Computed values

With PBEsol, we obtain for Fe3CoNi8 (Cmmm) (+1% biaxial strain in the (001) plane) a computed bandgap of 0.00 eV. With PBEsol+DMFT, we obtain for Co1 Ge1 Mn2 (F-43m, #216) (at 12 GPa) a computed bandgap of 0.00 eV. With PBEsol, we obtain for ordered Ga0.375Al0.625As0.375Sb0.625 (R3m, #160) a computed bandgap of 0.00 eV. With r²SCAN+SOC, we obtain for ScAgZn4 (P63mc) a computed bandgap of 0.00 eV.